Within r2SCAN+rVV10, Mo3S3I [R-3] is found to have a bulk modulus of 58 GPa. Within r2SCAN+U, scaled to measurement, MgAs2O6 [P-31m] is found to have an energy of Mn²⁺'s emission from r2SCAN+U of 2.01 eV. The (131) surface plane of monoclinic Nb6C5 was studied in the study of adsorption in BEEF-vdW (on RPBE's structures), where its spread of the adsorption energy of H over BEEF-vdW's ensemble equals 0.09 eV, its spread of the adsorption energy of OH over BEEF-vdW's ensemble equals 0.27 eV and its spread of the adsorption energy of H less that of OH over BEEF-vdW's ensemble equals 0.21 eV. Within G0W0 with spin-orbit coupling, ZnBe3Te4 [I-42m] is found to have a calculated band gap of 2.89 eV. CdGaON [Pca21] was studied in mTASK, where its calculated excess of the least direct gap over the band gap in mTASK equals 0.00 eV. The (001) surface plane of MgInBr3 [Pnma] was studied in r2SCAN+rVV10, where its ionization energy equals 5.77 eV. spinel cadmium indate was studied in a fit to the RPA's screening (on r2SCAN's bands), where its inverse range of the screening equals 1.37 Å⁻¹. Within HSE06 hybrid DFT, tetragonal sodium tantalate is found to have a calculated least direct gap of 4.20 eV. Measurements on NaTaO3 (perovskite, Pnma) find a band gap of 4.0 eV (powder, solid-state synthesis at 850 °C).